{"formula": "ordered Hf0.5Ti0.5O2", "sg": "C2/m, monoclinic", "xc": "GGA-PBEsol", "volume [Å³ per atom]": 13.0}
{"formula": "Bi2Te3", "sg": "R-3m", "case": "sheet, 1 layer", "lab value": "Bi2Te3 (R-3m): ionisation energy = 5.3 eV (photoemission threshold)", "xc": "HSEsol", "ionization energy [eV]": 5.79}
{"formula": "BaMnGe", "sg": "P4/nmm, tetragonal", "xc": "rev-vdW-DF2", "remark": "doubtful: it includes the strain energy of another functional's geometry", "formation energy [eV per atom]": -0.25}
{"formula": "1T-hafnium diselenide", "sg": "P-3m1, trigonal", "case": "two-dimensional crystal, 1 monolayer", "xc": "revPBE", "ionization energy [eV]": 5.55}
{"formula": "Tl2Ga2Se3Te", "sg": "P3m1, trigonal", "case": "Hg at the Tl position (next to 3 Se and 1 Tl), 1-in-8 replacement", "xc": "HSE", "remark": "doubtful", "net spin moment of the cell [μB]": 0.000, "largest spin moment on one atom [μB]": 0.000}
{"formula": "hcp Mg", "sg": "P63/mmc", "case": "(0001) surface, 15.4 Å film", "lab value": "Mg (P63/mmc): mean surface energy = 0.79 J/m²", "xc": "rSCAN", "remark": "doubtful: it includes the strain energy of another functional's geometry", "surface energy [J/m²]": 0.54}
{"formula": "SrPbTi2O6", "sg": "Pmm2", "case": "N substituting for O (site 4 of 4), 8.33% N", "lab value": "Pb0.5Sr0.5TiO3 (alloy): optical gap = 3.55 eV (film)", "xc": "LDA", "computed widest gap near the Fermi level [eV]": 1.295, "computed gap between filled and empty levels [eV]": 0.357}
{"formula": "RuNiGe2", "sg": "P2_1/m, monoclinic", "xc": "GGA-PBEsol", "density of states within about 0.2 eV of the Fermi level [states/eV per atom]": 0.420}
{"formula": "ordered Hg0.25Zn0.75S", "sg": "Cm, monoclinic", "case": "(010) surface plane, thickness t = 5.9 Å", "xc": "GGA-PBE", "electron affinity [eV]": 3.99}
{"formula": "ordered SnS1.75Se0.25", "sg": "R3m, rhombohedral", "xc": "PBE+D3(BJ)", "computed widest gap near the Fermi level [eV]": 1.006, "computed gap between filled and empty levels [eV]": 1.006}
{"formula": "GeSn3Si2N8", "sg": "Pm, monoclinic", "xc": "MACE-MPA-0 (machine-learned potential)", "bulk modulus [GPa]": 142}
{"formula": "In3AsSb2", "sg": "P-3m1", "case": "(11-20) surface, 6.2 Å film", "xc": "PBEsol+D3(BJ)", "remark": "doubtful: it includes the strain energy of another functional's geometry", "surface energy [J/m²]": 1.00}
{"formula": "InGa3PSb3", "sg": "R3m, rhombohedral", "xc": "GGA-PBE", "density of states within about 0.4 eV of the Fermi level [states/eV per atom]": 0.057}
{"formula": "low cristobalite (silica)", "case": "(001) surface plane, thickness t = 7.0 Å", "lab value": "bulk SiO2 (hexagonal, P3121): band gap = 8.9 eV (direct)", "xc": "HSE", "computed band gap [eV]": 5.32}
{"formula": "YGaO3", "sg": "R32, rhombohedral", "case": "neutral Ga on the Y site, supercell of 40 atoms", "xc": "GGA-PBEsol", "mean outward shift of the defect site's first shell of neighbours [Å]": -0.180, "largest shift of a host atom [Å]": 0.352}
{"formula": "Al3BAs4", "sg": "R3m, rhombohedral", "case": "neutral vacancy on the Al sublattice (site 3 of 3), supercell of 32 atoms", "xc": "RPBE", "remark": "doubtful", "net spin moment of the cell [μB]": 0.187, "largest spin moment on one atom [μB]": 0.050}